DFT results

At the LAK level, ordered AlP0.5Sb0.5 (R3m) (-1.2% equibiaxial strain in (0001)) shows an energy relative to the unstrained cell of 3.549 meV/atom and a mean in-plane stress, positive in tension of -1.875 GPa.

According to PBEsol, the mercury tin sulfide HgSnS (Pmn2_1) has a volume of 26.6 Å³/atom.

At the HSE06 level, BaMgAsBr (P4/nmm) shows a volume of 29.5 Å³/atom.

At the PBEsol level, the Ag-Cu-Al compound Ag2CuAl9 (P-3m1) (remark: without LO-TO splitting) shows a highest zone-center phonon of 328 cm-1.

According to r2SCAN, Zr2CO (P4mm) (lattice fixed to that of Zr2CN) has a mean distance to the nearest neighbour of 2.276 Å and a mean distance from the O site to its 6 nearest neighbours of 2.347 Å.

According to HSE06, KB3S5 (P1) (-2.4% uniaxial strain along [010]) (remark: without LO-TO splitting) has a highest zone-center phonon of 996 cm-1.

At the PBEsol+DMFT level, WMo2Se2Te4 (P-6m2) shows a largest lasting moment of a d shell in the paramagnet of 0.000 μB and a largest instantaneous moment of a d shell of 1.772 μB.

According to PBEsol, ordered Mg0.2Zn0.8Te0.6Se0.4 (P1) has an electron effective mass of 0.10 m_e.